DFT results

amorphous InGaZnO4 of low density (5.53 g/cm³), O atom (bonded to 2 In and 2 Zn; 3.37 Å from the defect) at an O vacancy (charge +2; the missing O was bonded to 3 In and 1 Ga; nearest metals In at 1.7 Å, Ga at 2.5 Å, In at 2.5 Å, In at 2.6 Å and Zn at 3.0 Å) / HSE06 on r²SCAN geometries (remark: such values missed their lab check; a learned potential made the glass; includes a lasting rearrangement of the glass; the sign means little, as η is near 1) / ¹⁷O NMR quadrupolar coupling parameter C_Q: -2.42 MHz